DFT results

- MgCu$_2$Ga in P4/mmm: HISS lowest optical phonon at the zone centre (negative if imaginary) 83.84 cm⁻¹
- Al5Sb3O3 in Pmm2: SOGGA lowest optical phonon at the zone centre (negative if imaginary) 38.43 cm⁻¹
- Y2PdAg in P4/mmm: DFT-PBEsol lowest optical phonon at the zone centre (negative if imaginary) 83.89 cm⁻¹
- HfZrTi$_2$S$_8$ in P3m1, -2% [11-20] uniaxial strain: r²SCAN+D3(BJ) lowest optical phonon at the zone centre (negative if imaginary) 20.80 cm⁻¹
- Zn$_4$Al in C2/m: DFT-PBEsol lowest optical phonon at the zone centre (negative if imaginary) 95.39 cm⁻¹, electron-phonon coupling constant λ 0.544, electrons' mean free path at 300 K 12.11 nm
- HfVAl2 in P4/mmm: DFT-PBEsol lowest optical phonon at the zone centre (negative if imaginary) 105.3 cm⁻¹, resistivity from phonons at 300 K (in the basal plane) 27.06 μΩ cm, resistivity from phonons at 300 K (along c) 27.71 μΩ cm, electron-phonon coupling constant λ 0.558, electrons' mean free path at 300 K 4.722 nm
- Al2As2GaInSb2 in Cm, uniaxial strain ∥ [010]: +2.4%: PET-MAD-S 1.6 (machine-learned potential) lowest optical phonon at the zone centre (negative if imaginary) 43.38 cm⁻¹
- BeZn$_4$Se$_4$Te in Cm: DFT-HSE06 lowest optical phonon at the zone centre (negative if imaginary) 53.93 cm⁻¹
- CsIrS2 in P-3m1: PET-MAD-S 1.6 (machine-learned potential) lowest optical phonon at the zone centre (negative if imaginary) 55.28 cm⁻¹
- MgZn$_3$S$_3$Se in Amm2, (001) plane strained biaxially by -3%: DFT-PBEsol lowest optical phonon at the zone centre (negative if imaginary) 56.91 cm⁻¹, mean electronic relative permittivity 5.891, long-wavelength refractive index (mean over directions) 2.427
- MgBeAsH in P3m1: MACE-MPA-0 (machine-learned potential) lowest optical phonon at the zone centre (negative if imaginary) 117.5 cm⁻¹
- HgYOSe in C2: MACE-MPA-0 (machine-learned potential) (remark: doubtful) lowest optical phonon at the zone centre (negative if imaginary) 12.83 cm⁻¹
- HgMn$_3$STe$_3$ in Amm2, in the unit cell of HgZn$_3$STe$_3$: MACE-MPA-0 (machine-learned potential) lowest optical phonon at the zone centre (negative if imaginary) 15.22 cm⁻¹
- BAl$_4$As$_4$Sb in I-4m2, under +1.5% shear between [100] and [001]: DFT-r2SCAN lowest optical phonon at the zone centre (negative if imaginary) 61.66 cm⁻¹
- RhPdCuAl in F-43m, (111) plane strained biaxially by +2%: DFT-r2SCAN lowest optical phonon at the zone centre (negative if imaginary) 163.7 cm⁻¹
- Hf$_2$Ti$_3$Pt in R-3m: HSEsol lowest optical phonon at the zone centre (negative if imaginary) 57.58 cm⁻¹
- ScY2AlO6 in C2/m: SG4 lowest optical phonon at the zone centre (negative if imaginary) 39.66 cm⁻¹
- TaRh$_2$Al in P4/mmm: DFT-r2SCAN lowest optical phonon at the zone centre (negative if imaginary) 132.1 cm⁻¹
- Pd$_2$MgCu$_3$ in P4/mmm: PET-OMAD-S (machine-learned potential) lowest optical phonon at the zone centre (negative if imaginary) 100.2 cm⁻¹
- SrYAl$_4$ in F-43m, (110) plane strained biaxially by +1%: DFT-HSE06 lowest optical phonon at the zone centre (negative if imaginary) 137.8 cm⁻¹
- Na$_3$BiS$_4$ in I-42m: DFT-HSE06 lowest optical phonon at the zone centre (negative if imaginary) 67.07 cm⁻¹
- LaOsSi$_3$ in I4mm: DFT-r2SCAN lowest optical phonon at the zone centre (negative if imaginary) 120.1 cm⁻¹
- PdPt7Si4 in I-42m: DFT-PBEsol lowest optical phonon at the zone centre (negative if imaginary) 82.97 cm⁻¹
- CdZnGe2Bi4 in I-4, -1.5% biaxial strain in the (001) plane: DFT-r2SCAN lowest optical phonon at the zone centre (negative if imaginary) 22.45 cm⁻¹
- black P in Cmce, +3% shear strain between [100] and [001]: HSE06+D3(BJ) lowest optical phonon at the zone centre (negative if imaginary) 69.15 cm⁻¹
- RuCuGa$_2$ in Fm-3m: DFT-PBEsol lowest optical phonon at the zone centre (negative if imaginary) 129.0 cm⁻¹
- InGa3AlAs5 in Imm2: PET-OMat-S (machine-learned potential) lowest optical phonon at the zone centre (negative if imaginary) 47.08 cm⁻¹, mean lattice thermal conductivity at 300 K 15.06 W/(m K), mean lattice thermal conductivity at 300 K with a single isotope of each element 15.19 W/(m K)
- Sc2ZnIn in P4/mmm, +6.75% shear strain between [100] and [001]: DFT-HSE06 lowest optical phonon at the zone centre (negative if imaginary) 101.5 cm⁻¹
- HfMoSe2Te2 in P-6m2, on the lattice of TiMoSe2Te2: r²SCAN+rVV10 lowest optical phonon at the zone centre (negative if imaginary) 22.63 cm⁻¹
- CuAgB$_2$S$_2$Se$_2$ in C2, +1.6% (010) biaxial strain, out-of-plane dimension fixed: DFT-PBEsol lowest optical phonon at the zone centre (negative if imaginary) 38.72 cm⁻¹, mean electronic relative permittivity 9.186, long-wavelength refractive index (mean over directions) 3.031
- MgZrPbO$_5$ in P-1: DFT-r2SCAN lowest optical phonon at the zone centre (negative if imaginary) 87.34 cm⁻¹, mean electronic relative permittivity 4.783, long-wavelength refractive index (mean over directions) 2.187
- magnesium metasilicate post-perovskite in Cmcm: PET-OMat-S (machine-learned potential) lowest optical phonon at the zone centre (negative if imaginary) 192.9 cm⁻¹